Simulation summary

RPA+ on HSE06's orbitals gives a neutral missing bromine atom in rocksalt rubidium bromide (q = 0, unpaired electrons: 1) (remark: this method missed its lab check) a formation energy (against half a free Br2 molecule) of 4.58 eV.